Computed values

| compound | system | functional | remark | result |
|---|---|---|---|---|
| Si(111), with one Cl on each top Si atom | surface Si atom (bonded to 3 Si, and to C of the adsorbate; 2.0 Å below the adsorbate-free surface's top heavy atom) beside reacted CF2 (turned into CClF2 (with Cl from the slab, on Si)), coverage 0.87 per nm² | r2SCAN+rVV10 | other products may be lower | d_Si-Si 2.35 Å; Si–C bond length to the adsorbate 1.96 Å |
| bare C54-TiSi2(001) | surface Si atom (bonded to Si and 4 Ti, and to Ta of the adsorbate; level with the adsorbate-free surface's top heavy atom) beside intact adsorbed Ta(NtBu)(NEt2)3, coverage 0.64 per nm² | r2SCAN+rVV10 | the thin slab distorts; the surface is metastable, as it has a lower form; partly dissociated, with a bond stretched by over 18%; at best metastable, as a reacted form is lower; a bond of the surface opens | d_Si-Si 2.50 Å; smallest bond length d(Si–Ti) 2.55 Å; longest Si–Ti bond 2.73 Å; Si–Ta bond length to the adsorbate 2.78 Å |